Computed values

compound, symmetry, method, result
Mg2RuB6, Pbam, r²SCAN, bare Drude plasma energy 2.51 eV; lowest bare plasma energy over all polarisations 1.75 eV; lowest plasmon energy 20.93 eV; solar absorptance at zero transmittance 59 %; daylight transmission at 10 nm thickness 37 %; spectral width of the indefinite-permittivity range 0.00 eV
cubic TaCs2Cl6, #225, r2SCAN+rVV10, C11 17.7 GPa; C12 15.2 GPa; C44 10.8 GPa
orthorhombic Ta2ZrN4, #63, r²SCAN, ΔEf -1.44 eV atom⁻¹
monoclinic Co2Zr4AsP, #6, r²SCAN, bulk modulus K 143 GPa
Ca2SnO2Se2, C2/m, r2SCAN shifted to the HSE06 gap, calculated onset energy in excess of the band gap Eg 0.76 eV; optical absorption edge at 10 μm⁻¹ (direct transitions only) 3.54 eV; α_direct at λ = 589 nm 0.00 per μm; maximum theoretical PV efficiency for a 0.5-micrometer-thick absorber (direct absorption only) 4.3 %
ErAuAl, Pnma, r²SCAN, Re εr at 633 nm wavelength -2.6; ε″(633 nm) 19
triclinic Ti3Sc4O12, #2, r²SCAN, occupation n_3d per Sc atom 1.2; DOS-weighted average of E − E_VBM over occupied Sc 3d states -2.70 eV; occupation n_3d per Ti atom 1.9; DOS-weighted average of E − E_VBM over occupied Ti 3d states -3.10 eV; occupation n_2p per O atom 4.9; DOS-weighted average of E − E_VBM over occupied O 2p states -2.23 eV
orthorhombic Hg5Na, #65, r²SCAN, minimum Hg–Hg interatomic distance 3.01 Å; nearest-neighbour bond length d(Na–Hg) 3.17 Å